Computed values

- TiZrHf₂CsN₅ (space group No. 160): r2SCAN+rVV10 bulk modulus 177 GPa